- hexagonal Ge3Sn3N8 (P-6, hexagonal), (0001) in-plane biaxial strain of -2.4%: DFT (PBE) unit cell dimension a 8.307 Å, unit-cell edge length c 3.301 Å, density 5.774 g/cc, average distance from each atom to its closest neighbor 1.902 Å, shortest Ge–X distance (X in the first shell) 1.834 Å, distance from Ge to its farthest first-shell neighbor 1.910 Å
- rhombohedral NaAgClBr (R3m, rhombohedral): PBE+D3 (remark: doubtful: it includes the strain energy of another functional's geometry) enthalpy of formation -1.2 eV atom⁻¹
- monoclinic ZrSnSi2O8 (Pm, monoclinic): DFT (PBEsol) hole conductivity effective mass (directional harmonic mean) 1.731 m₀
- RhPt2Pd2Au3 (P2/m): DFT (PBE) electronic DOS in a window of about ±0.2 eV centered on the Fermi energy 1.244 states/eV per atom
- trigonal Ba2ZrVS6 (P-3m1, trigonal), keeping the Sr2ZrVS6 lattice: DFT (PBE) magnetic moment 0.1 μB/atom
- trigonal In3GaSe3S (P3m1, trigonal): PET-OMAD-S+D3(BJ) (machine-learned potential) bulk modulus B 37 GPa
- hexagonal Pd2SeTe (P-6m2, hexagonal), under biaxial strain of +2% in the (0001) plane, other dimensions fixed: PET-MAD-S 1.6 (machine-learned potential) min. optical phonon freq. at Γ (imag. as negative) 57.44 cm^-1
- WO3 (P4/nmm): BLYP theoretical lowest direct bandgap 0.657 eV; vs measured: WO3 (P21/c): smallest direct gap = 3.5 eV (direct optical gap, photoelectrochemical)